According to r²SCAN, Ag$_4$IrY$_5$ (P4/mmm) (remark: metallic, and in good metals electrons carry most of the heat) has a bulk over shear modulus of 2.69, a longitudinal sound speed of 3.96 km/s, a transverse sound speed of 1.98 km/s, a mean sound speed of 2.22 km/s, a Debye temperature of 232 K and a minimum lattice thermal conductivity of 0.54 W/(m K). At the r²SCAN level, Rh$_4$MgSc$_5$ (P4/mmm) (remark: metallic, and in good metals electrons carry most of the heat) shows a bulk over shear modulus of 2.14, a longitudinal sound speed of 5.22 km/s, a transverse sound speed of 2.80 km/s, a mean sound speed of 3.13 km/s, a Debye temperature of 356 K and a minimum lattice thermal conductivity of 0.88 W/(m K). At the r²SCAN level, TaBaSbO$_6$ (P$\bar{3}$1c) shows a bulk over shear modulus of 2.35, a longitudinal sound speed of 4.86 km/s, a transverse sound speed of 2.53 km/s, a mean sound speed of 2.83 km/s, a Debye temperature of 336 K and a minimum lattice thermal conductivity of 0.88 W/(m K). At the r²SCAN level, Pt$_9$NiSc$_2$ (P4/mmm) (remark: metallic, and in good metals electrons carry most of the heat) shows a bulk over shear modulus of 2.48, a longitudinal sound speed of 4.47 km/s, a transverse sound speed of 2.29 km/s, a mean sound speed of 2.56 km/s, a Debye temperature of 307 K and a minimum lattice thermal conductivity of 0.82 W/(m K). At the r2SCAN+U level, Mo$_2$ZnO$_4$ (P$\bar{1}$) shows a bulk over shear modulus of 2.92, a longitudinal sound speed of 6.13 km/s, a transverse sound speed of 2.97 km/s, a mean sound speed of 3.34 km/s, a Debye temperature of 425 K and a minimum lattice thermal conductivity of 1.2 W/(m K). According to r²SCAN, Nb2Ru3In (P4/mmm) (remark: metallic, and in good metals electrons carry most of the heat) has a bulk over shear modulus of 2.82, a longitudinal sound speed of 5.51 km/s, a transverse sound speed of 2.71 km/s, a mean sound speed of 3.04 km/s, a Debye temperature of 359 K and a minimum lattice thermal conductivity of 0.96 W/(m K). At the r²SCAN level, InPd$_3$Sr$_2$ (R$\bar{3}$m) (remark: metallic, and in good metals electrons carry most of the heat) shows a bulk over shear modulus of 2.67, a longitudinal sound speed of 3.84 km/s, a transverse sound speed of 1.92 km/s, a mean sound speed of 2.15 km/s, a Debye temperature of 229 K and a minimum lattice thermal conductivity of 0.54 W/(m K). According to r²SCAN, RuVP$_2$ (Pmc2$_1$) (remark: metallic, and in good metals electrons carry most of the heat) has a bulk over shear modulus of 1.57, a longitudinal sound speed of 7.05 km/s, a transverse sound speed of 4.14 km/s, a mean sound speed of 4.58 km/s, a Debye temperature of 574 K and a minimum lattice thermal conductivity of 1.5 W/(m K).